rev-vdW-DF2//r²SCAN+rVV10 gives tetraisopropoxohafnium adsorbed on a full inhibitor layer of acetic acid (bound by AcOH + OH* → C2H3O2* + H2O; 6.7 per nm²), less one molecule per cell, on amorphous HfO2 surface bearing 6.7 OH groups per nm² (1.19 nm² of surface per supercell) (remark: not checked against measurements; a better pose may have been missed; crowded by its periodic images; one patch of a glass that a learned potential made) a molecular adsorption energy (negative if bound) of -0.78 eV. optB88-vdW//r²SCAN+rVV10 gives the reaction Mo(cht)(CO)3 → C10H7MoO3* + H* (by C-H scission, on the surface's metal atoms; Mo(cht)(CO)3 = tricarbonyl(cycloheptatriene)molybdenum) at a full inhibitor layer of acetylacetone (enol) (bound by Hacac → C5H7O2* + ½ H2; 3.4 per nm²) on bare TiN(100) (1.78 nm² cell) (remark: not checked against measurements; from a constrained structure, not a true saddle; its electronic state is in doubt) an activation barrier (from the adsorbed state) of 5.10 eV. r²SCAN+rVV10 gives the reaction Hf(MeCp)2Me2 → C14H19Hf* + H* (by C-H scission; Hf(MeCp)2Me2 = dimethylbis(methylcyclopentadienyl)hafnium) at a full inhibitor layer of aniline (bound by aniline → C6H6N* + ½ H2; 2.7 per nm²), less one molecule per cell, on clean W(110) (1.48 nm² of surface per supercell) a reacting C-H distance at the transition state of 1.46 Å, a reacting H-W distance at the transition state of 1.86 Å and a reacting C-W distance at the transition state of 2.30 Å. r²SCAN+rVV10 predicts that the reaction Ru(acac)3 → Ru(acac)2* + acac* (Ru(acac)3 = tris(acetylacetonato)ruthenium) at a full inhibitor layer of bis(dimethylamino)dimethylsilane (bound by SiMe2(NMe2)2 → SiC6H17N2* + ½ H2; 1.9 per nm²), less one molecule per cell, on clean Ru(0001) (1.57 nm² of surface per supercell) (remark: not checked against measurements) has a reaction energy (from the separated reactants to the adsorbed products) of -1.43 eV.